DFT results

| Crystal | Theory | Result |
|---|---|---|
| ZrC (B₁) at carbon richness 0 | Our DFT code (PBE, five facets) | proportion of the predominant facets 73.3 %; mean work function 4.18 eV; surface stress (mean) 2.04 N/m |
| AuMg (B₂) at magnesium richness 0.3 | VASP (PBEsol) | proportion of the predominant facets 98.4 % |